We ran r²SCAN+rVV10 on tricarbonyl(trimethylenemethane)ruthenium adsorbed on a full inhibitor layer of (dimethylamino)trimethylsilane (bound by SiMe3(NMe2) → SiC5H14N* + ½ H2; 1.9 per nm²), less one molecule per cell, on clean (111) surface of iridium (cell footprint 1.59 nm²) (remark: not checked against measurements) and found that its molecular adsorption energy (negative if bound) is -1.26 eV.
We ran transition-state theory on rev-vdW-DF2//r²SCAN+rVV10 on the reaction Ru(EtCp)2 → C14H17Ru* + H* (by C-H scission; Ru(EtCp)2 = bis(ethylcyclopentadienyl)ruthenium) at a full inhibitor layer of butyltrihydroxysilane (bound by Si(nBu)(OH)3 → SiC4H11O3* + ½ H2; 5.1 per nm²) on clean (0001) surface of ruthenium (1.57 nm² surface unit cell, gas-phase pressure of 10 Pa) (remark: not checked against measurements; from a constrained structure, not a true saddle; with estimated vibrations) and found that its activation energy of the reaction from the adsorbed state, from the local Arrhenius slope at 250 °C is 4.93 eV, its common logarithm of the forward reaction rate coefficient (per second, from the adsorbed state) at 250 °C is -34.7 and its log10 of the reactive uptake coefficient at 250 °C is -48.3.
When the reaction O-[C4H12NSi]* + Hf(OiPr)4 → O-Hf(OiPr)3* + [C4H12NSi]OiPr (Hf(OiPr)4 = tetraisopropoxohafnium) at a full inhibitor layer of bis(dimethylamino)dimethylsilane (bound by SiMe2(NMe2)2 + H* → SiC4H12N* + C2H7N; 1.7 per nm²), less one molecule per cell, on OH-terminated amorphous HfO₂ (6.7 OH nm⁻²) (cell footprint 1.19 nm²) is calculated with optB88-vdW//r²SCAN+rVV10 (remark: not checked against measurements; crowded by its periodic images; one patch of a glass that a learned potential made), the barrier height measured from the adsorbed state is 1.58 eV.
We ran rev-vdW-DF2//r²SCAN+rVV10 on the reaction Ru(tmm)(CO)3 → Ru(tmm)(CO)2* + CO* (Ru(tmm)(CO)3 = tricarbonyl(trimethylenemethane)ruthenium) at a full inhibitor layer of diethyl disulfide (bound by Et2S2 → 2 C2H5S*; 2.8 per nm²) on bare TiN(100) (1.78 nm² cell) (remark: not checked against measurements) and found that its transition-state energy referenced to the reactants at infinite separation is 2.11 eV, its shift of the transition-state energy by the inhibitor, inhibited less uninhibited surface, each at its best site is 2.41 eV and its reaction energy with the products still adsorbed, referenced to the separated reactants is 0.90 eV.
We ran transition-state theory on ωB97M-V//r²SCAN+rVV10 on the reaction [C4H12NSi]* + Ru(cymene)(chd) → [C4H12NSi]Ru(cymene)* + chd (Ru(cymene)(chd) = (1,3-cyclohexadiene)(p-cymene)ruthenium) at a full inhibitor layer of bis(dimethylamino)dimethylsilane (bound by SiMe2(NMe2)2 + H* → SiC4H12N* + C2H7N; 2.1 per nm²) on OH-terminated amorphous SiO₂ (4.1 OH nm⁻²) (1.45 nm² surface unit cell, gas-phase pressure of 10 Pa) (remark: not checked against measurements; a spectator ligand has slipped on or left its metal; no saddle was found; one patch of a glass that a learned potential made; the products lie above the transition state; the slab has a lower form; with estimated vibrations) and found that its log10 of the site-normalized net reaction rate in s⁻¹ at 150 °C, with competing channels neglected is -28.7, its log10 of the site-normalized net reaction rate in s⁻¹ at 250 °C, with competing channels neglected is -22.9 and its log10 of the site-normalized net reaction rate in s⁻¹ at 350 °C, with competing channels neglected is -19.0.
We ran transition-state theory on r²SCAN+rVV10 on the reaction Ru(tmm)(CO)3 → RuC7H6O3* (in which the surface's O-H bond parts; Ru(tmm)(CO)3 = tricarbonyl(trimethylenemethane)ruthenium) on hydroxylated hexagonal La2O3(0001), with 10.0 OH per nm² (1.20 nm² cell, gas at 10 Pa) (remark: this method missed its lab check on sticking probabilities; includes a rearrangement of the surface; the slab has a lower form; the surface has many forms, and lower ones may exist) and found that its activation energy of the reaction from the adsorbed state, from the local Arrhenius slope at 250 °C is 0.54 eV, its log10 of the prefactor of the reaction from the adsorbed state in s⁻¹ at 250 °C is 11.9, its common logarithm of the forward reaction rate coefficient (per second, from the adsorbed state) at 250 °C is 6.6 and its log₁₀ of the forward reaction rate per surface site (s⁻¹) at 250 °C, back reaction ignored is -0.1.
When H2 adsorbed on a full inhibitor layer of 1,3-dimethylimidazol-2-ylidene (bound by IMe → C5H7N2* + ½ H2; 3.4 per nm²) on clean (111) surface of copper (cell footprint 1.48 nm²) is calculated with transition-state theory on optB88-vdW//r²SCAN+rVV10 (remark: r2SCAN+rVV10 missed its lab check on layers' densities and losses), the log10(k_des/s⁻¹) for molecular desorption at 150 °C is 12.3, the log10(k_des/s⁻¹) for molecular desorption at 250 °C is 12.3, the log10(k_des/s⁻¹) for molecular desorption at 350 °C is 12.3 and the log10(k_des/s⁻¹) for molecular desorption at 450 °C is 12.2.
We ran transition-state theory on HSE06-D3(BJ)//r²SCAN+rVV10 on the reaction Si-H* + HfCl4 → Si-HfCl3* + HCl on Si(100)-(2×1) with one Si–NH₂ and one Si–H per dimer and all Si–NH₂ sites along the same edge of the row (1.18 nm² surface unit cell, gas-phase pressure of 10 Pa) (remark: r2SCAN+rVV10 missed its lab check on sticking probabilities; with estimated vibrations) and found that its common logarithm of the forward reaction rate coefficient (per second, from the adsorbed state) at 250 °C is -7.0.
When the reaction MoCl5 → MoCl4* + Cl* at a full inhibitor layer of aniline (bound by aniline → C6H6N* + H*; 3.6 per nm²) on bare CoSi2(111), ending in a Si-Co-Si trilayer (1.10 nm² cell) is calculated with rev-vdW-DF2//r²SCAN+rVV10 (remark: not checked against measurements), the reaction energy with the products still adsorbed, referenced to the separated reactants is -1.49 eV.
We ran RPBE//r²SCAN+rVV10 on the reaction C3H9OSi* + H* → C3H10OSi at a full inhibitor layer of (dimethylamino)trimethylsilane (bound by SiMe3(NMe2) + H* → SiC3H9* + C2H7N; 2.5 per nm²) on disordered RuO₂/Ru(0001) with 3.8 OH nm⁻², a stand-in for ruthenium's native oxide (cell footprint 1.57 nm²) (remark: r2SCAN+rVV10 missed its lab check on layers' densities and losses; its electronic state is in doubt; one patch of a glass that a learned potential made) and found that its activation energy barrier is 0.31 eV, its reaction energy before product desorption is 0.03 eV, its reaction energy to the separated products is -0.49 eV and its energy required to desorb the gaseous product is -0.52 eV.
We ran rev-vdW-DF2//r²SCAN+rVV10 on the reaction [C4H9O3P]H* + MoCl5 → [C4H9O3P]MoCl4* + HCl at a full inhibitor layer of butylphosphonic acid (bound by BuPO3H2 → PC4H10O3* + ½ H2; 5.4 per nm²) on clean (0001) surface of cobalt (cell footprint 1.47 nm²) (remark: not checked against measurements; from a constrained structure, not a true saddle; the adsorbed precursor is ionized, so this holds only at about one per cell) and found that its barrier height measured from the adsorbed state is 5.27 eV.
We ran r²SCAN+rVV10 on the reaction [C7H5O2]* + HfCl4 → Cl* + [C7H5O2]HfCl3* at a full inhibitor layer of benzoic acid (bound by PhCOOH → C7H5O2* + ½ H2; 2.0 per nm²) on clean (110) surface of tungsten (cell footprint 1.48 nm²) (remark: not checked against measurements) and found that its reaction energy with the products still adsorbed, referenced to the separated reactants is -0.69 eV.